{"compound": "4H-silicon carbide", "space_group": "P63mc, No. 186", "system": "substitutional Ti impurity at the Si site adjacent to O in an interstitial position, most stable configuration of each charge state", "method": "DFT (r2SCAN)", "remark": "not checked against measurements", "(0/2−) CTL above the VBM [eV]": 2.09, "pressure coefficient of the (0/-2) transition level relative to the valence band maximum [meV/GPa]": 0, "rate of change with pressure of EC − ET for the (0/-2) level [meV/GPa]": 3}
{"compound": "cubic Ni3Al (trinickel aluminide)", "space_group": "Pm-3m, No. 221", "system": "L1₂ structure, shear on (111) along [-1-12], all other stresses relaxed", "method": "DFT-PBEsol", "remark": "past the first instability in PBEsol", "total magnetic moment per 4-atom cell at 17.5% shear strain [μB]": 0.22, "total magnetic moment per 4-atom cell at 21% shear strain [μB]": 0.00, "total magnetic moment per 4-atom cell at 24.5% shear strain [μB]": 0.00, "total magnetic moment per 4-atom cell at 28% shear strain [μB]": 0.00, "total magnetic moment per 4-atom cell at 31.5% shear strain [μB]": 0.00, "total magnetic moment per 4-atom cell at 35% shear strain [μB]": 0.00}
{"compound": "As dangling bond (backed by three Ga) with added OH near the interface of HfO2 on GaAs(110)", "system": "1.1 Å deep in GaAs from interface 2, the bottom (110) face of GaAs in contact with HfO2", "method": "HISS", "remark": "one site in one model; one charge is only metastable; a lower structure may be missing; the passivant also bonds to other atoms; the passivant doesn't stay bonded at the defect; the defect moves or rebonds away from this site; its depth differs with its charge; the same calculation in HSE06 missed its lab check", "Fermi level position above the GaAs VBM where the stable charge state changes between 0 and -1 [eV]": -0.30}
{"compound": "amorphous-phase Ga2O3", "system": "13 O atoms (those within 4 Å of the defect) at interstitial H (charge -1; as H on metal; nearest metals Ga at 1.5 Å, Ga at 2.5 Å, Ga at 2.8 Å, Ga at 3.2 Å and Ga at 3.4 Å)", "method": "DFT (r2SCAN)", "remark": "not checked against measurements; a learned potential made the glass; usually not the lowest form at this charge; without the cell's charged background, about 0.2 eV higher per unit of positive charge", "initial-state contribution to the mean oxygen 1s binding-energy shift from the same atoms in the absence of the defect [eV]": -0.40}